crystal  symmetry  case  theory  remark  result  observed
ordered Hf0.5Ti1.5N  Imma  -  r2SCAN  -  DOS near E_F (about ±0.4 eV) 0.456 states/eV per atom  -
Au2AsPS8  P-4  -  HSE06  -  theoretical E_g^dir 1.541 eV  -
ZnTe  P6422  -3% biaxial strain in the (10-10) plane  HSE06  -  CBM effective mass 0.09 m_e  unstrained ZnTe (cubic (Td), F-43m): electron mass 0.12 m_e (single crystal)
CdMnOS  Pmmn  spins parallel  PBEsol  -  cell parameter a 3.869 angstrom; cell parameter along the b axis 3.869 angstrom; c lattice constant 8.803 angstrom; ρ 5.430 g/cm^3; mean NN distance 2.293 angstrom  -
C7H4Br2S  P21/m  -  rVV10  -  atomic volume 14 A^3/atom  -
Nb3TaVN5  Cm  -  r2SCAN  -  shortest Nb nearest-neighbour distance 2.120 angstrom; d_max from Nb to its first coordination shell 2.257 angstrom  -
Sc2GaF9  P-3m1  -  r2SCAN  -  atomic volume 15 A^3/atom  -
Cs2PbF2Cl4  I4/mmm  -  PBEsol+D3  -  theoretical E_g^dir 1.193 eV  -
ordered Si0.3Ge0.7  I-4m2  ε_[100] = +0.8%, uniaxial  PET-OMAD-S (machine-learned potential)  -  atomic volume 22 A^3/atom  -
MoIr3Al2  P4/mmm  -  PET-MAD-S 1.6 (machine-learned potential)  -  C44 165.8 GPa; Poisson's ratio (Hill) 0.254; polycrystalline longitudinal sound velocity 5.268 km/s; transverse elastic wave velocity in the polycrystal 3.026 km/s; θ_D from the mean sound velocity 415.5 K  -
Hf5C4O  Immm  -  PBEsol  -  θ_D from the mean sound velocity 532.6 K  -
Ba2Cu2MnO2Se2  I4/mmm  -  PBEsol  -  magnetic moment 0.5 μB per atom  -
Hf4Pt3Au  Pm  -  PBEsol  -  DOS near E_F (about ±0.2 eV) 0.496 states/eV per atom; Voigt–Reuss–Hill shear modulus 55.62 GPa; Hill-averaged Young's modulus 151.6 GPa; Poisson's ratio (Hill) 0.363; polycrystalline longitudinal sound velocity 3.934 km/s; transverse elastic wave velocity in the polycrystal 1.826 km/s  -
TiNbSn2S8  P2/m  -  BEEF-vdW  -  DOS near E_F (about ±0.4 eV) 0.323 states/eV per atom  -
Au2Se  Pn-3m  -  PBEsol  -  compression modulus 66 GPa  -
ScPt2Zn  P4/mmm  -  PBEsol  without LO-TO splitting  top zone-centre optical mode 297 cm^-1  -
Ag2ZnSiSSe3  Cm  +2.4% biaxial (001) strain at constant perpendicular cell length  GW (G₀W₀@r2SCAN)  -  theoretical bandgap 1.8 eV  -
Sr2CuO2I  R-3m  -1.6% (0001) biaxial strain  evGW0@r2SCAN  -  theoretical bandgap 4.2 eV  -
Ba2AlTaO6  Fm-3m  -  mBJ  doubtful  hole effective mass m_h* harmonically averaged over directions 1.380 m_e  -
NaRuFeP2  C2  -  r2SCAN  -  DOS near E_F (about ±0.4 eV) 0.499 states/eV per atom; total-energy difference E − E(ordered I-4m2) -14.91 meV/atom  -
Sc2Zr2O7  Fd-3m  -  PBEsol  -  atomic volume 12 A^3/atom  -
Co2AlInO8  P-1  at the lattice parameters of Ir2AlInO8  r2SCAN  -  DOS near E_F (about ±0.4 eV) 0.393 states/eV per atom; spin polarization P close to the Fermi level -92.13 %; maximum site-projected spin moment 0.868 Bohr magnetons  -
CdHg2Te3  P-3m1  -  r2SCAN  -  E_f -0.2 eV per atom  -
ordered Sn0.75Ge0.25Te  P2/c  ε_[001] = +1.5%, uniaxial  PBEsol  -  atomic volume 30 A^3/atom  -